First-principles data

Task: estimate the DFT-r2SCAN result for the Sr-Ca-Au-In compound SrCaAu4In2 (No. 166).
Answer: colour CIELAB (L*) 86, colour CIELAB (a*) -3, colour CIELAB (b*) 14 and colour CIELAB (C*) 14

Task: estimate the DFT-r2SCAN result for AgAs3O8 (No. 12).
Answer: volume 13.2 Å³/atom

Task: estimate the DFT-r2SCAN result for the La-Ni-Pt compound LaNi3Pt2 (No. 191).
Answer: electrons per atom (filled shells, Pt 5d) 9.0 and band centre from the Fermi level (filled shells, Pt 5d) -3.37 eV

Q: What does DFT-r2SCAN give for Zr2Cu3Ga4 (Cmce)?
A: The resistivity times mean free path along worst axis is 29.6 ×10⁻¹⁶ Ω m².

Q: What does r2SCAN+rVV10 give for zinc gallium telluride (Zn3Ga2Te6) (No. 5)?
A: The elastic constant (C44) is 33.3 GPa, the elastic constant (C55) is 21.3 GPa, the elastic constant (C66) is 30.2 GPa, the elastic constant (C15) is 7.0 GPa, the elastic constant (C25) is 2.6 GPa and the elastic constant (C35) is -9.2 GPa.

Q: What does r2SCAN+U+rVV10 give for Cl2Co2O3Se (No. 11)?
A: The net moment is 0.00 μB/atom.

Q: What does DFT-r2SCAN give for the Hf-Ni-Ir-In compound HfNiIrIn (No. 216)?
A: The mean Bader basin volume (Hf) is 12.8 Å³, the mean Bader basin volume (Ni) is 14.1 Å³, the mean Bader basin volume (Ir) is 22.6 Å³ and the mean Bader basin volume (In) is 15.5 Å³.

Task: estimate the DFT-r2SCAN result for Ba3Sr4Ca (Immm).
Answer: resistivity times mean free path along worst axis 90.3 ×10⁻¹⁶ Ω m²

Q: What does DFT-r2SCAN give for the Ba-Rh-Cu compound BaRhCu2 (No. 160)?
A: The energy of formation is -0.12 eV/atom.

Q: What does DFT-r2SCAN give for CdTh(PO4)2 (P-1)?
A: The electrons per atom (filled shells, Cd 4d) is 10, the band centre from the valence band top (filled shells, Cd 4d) is -6.05 eV, the electrons per atom (filled shells, Th 6d) is 1.3, the band centre from the valence band top (filled shells, Th 6d) is -3.86 eV, the electrons per atom (filled shells, Th 5f) is 0.5 and the band centre from the valence band top (filled shells, Th 5f) is -2.49 eV.

Task: estimate the r2SCAN+rVV10 result for ordered CuI0.5Br0.5 (No. 122).
Answer: mean electron mass 0.20 m_e

Q: What does DFT-HSE06 give for K2(HCO3)F·H2O (No. 11)?
A: The calculated band gap is 6.82 eV.

Q: What does r2SCAN+rVV10 give for rubidium yttrium neptunium sulfide (Rb4Y3NpS8) (No. 166)?
A: The mean Bader basin volume (Rb) is 27.3 Å³, the mean Bader basin volume (Y) is 14.7 Å³, the mean Bader basin volume (Np) is 21.1 Å³ and the mean Bader basin volume (S) is 33.0 Å³.

Q: What does DFT-r2SCAN give for the Ca-Mg-In compound Ca5MgIn6 (No. 71)?
A: The width of hyperbolic range is 0.00 eV and the mean interband ε2 from 800 to 2500 nm is 33.

Task: estimate the r2SCAN+rVV10 result for tantalum selenide (Ta2Se9) (No. 2).
Answer: hole mass (at 19° from [011]) 1.4 m_e, hole mass (at 16° from [10−1]) 5.2 m_e and hole mass (at 9° from [1−11]) 7.4 m_e

Q: What does DFT-r2SCAN give for the La-Pt-Zn compound La3Pt2Zn4 (No. 12)?
A: The width of hyperbolic range is 0.00 eV and the mean interband ε2 from 800 to 2500 nm is 48.

Q: What does DFT-HSE06 give for chromium titanium selenide (CrTi2Se4) (No. 12)?
A: The calculated band gap is 0.00 eV.

Task: estimate the DFT-r2SCAN result for the Y-Ag compound Y6Ag5 (No. 71).
Answer: interband ε2 (0.5 eV) 102, interband ε2 (0.75 eV) 52, interband ε2 (1 eV) 27, interband ε2 (1.25 eV) 16, interband ε2 (1.5 eV) 10 and interband ε2 (2 eV) 8.1

Task: estimate the DFT-r2SCAN result for the Ba-Rh-Ir-Ga compound Ba2RhIrGa6 (No. 12).
Answer: mean Bader charge (Ba) 1.20 e, mean Bader charge (Rh) -1.08 e, mean Bader charge (Ir) -1.42 e and mean Bader charge (Ga) 0.02 e

Q: What does DFT-r2SCAN give for NbVCu2Ge4 (P4mm)?
A: The resistivity times mean free path along worst axis is 80.8 ×10⁻¹⁶ Ω m².

Task: estimate the DFT-r2SCAN result for the Sr-Mg-In compound SrMg4In8 (No. 139).
Answer: energy of formation -0.21 eV/atom

Task: estimate the r2SCAN+rVV10 result for Cs3SbSe4 (Pnma).
Answer: energy above hull 0.0 meV/atom, cohesive energy 3.08 eV/atom, density 4.41 g/cm³ and formation energy with spin-orbit coupling -1.085 eV/atom

Task: estimate the r2SCAN+rVV10 result for thallium bismuth mercury bromide (TlBiHg2Br4) (No. 8).
Answer: energy of formation -0.57 eV/atom

Q: What does r2SCAN+rVV10 give for yttrium cobalt boride (YCoB) (No. 129)?
A: The bulk modulus is 98 GPa.